DFT results

Compound  Symmetry  Case  Method  Result  lab value
ScIrZn  Cmcm  (021) slab  r2SCAN  E$_{surf}$ 1.4 J m⁻²  -
TiWRe$_2$  Fm$\bar{3}$m  (331) slab  PBEsol  work function Φ 4.5 eV  -
ScCrO3  Pnma  -  r2SCAN+U  density 4.83 g cm⁻³; E$_{compound}$ − E$_{competing}$ phases 23 meV per atom  -
RbZnAlF$_6$  Imma  -  r2SCAN+rVV10  calculated bandgap 5.6 eV  -
La$_5$Al$_4$Br$_4$  I4/mcm  (001) slab  r2SCAN  r2SCAN molecular adsorption energy of H$_2$ -0.09 eV  -
TaIrSi  Pnma  -  r2SCAN  B$_0$ 279 GPa  -
WTeSe  Pnnm  (100) slab  r2SCAN+rVV10  ionisation energy 5.0 eV  -
trihafnium tetranitride  Fd$\bar{3}$m  -  r2SCAN  density 10.63 g cm⁻³; E$_{compound}$ − E$_{competing}$ phases 22 meV per atom; cohesive energy of the solid 7.36 eV atom⁻¹  Hf3N4 (cubic (c-Hf3N4), I-43d): density 13.06 g/cm³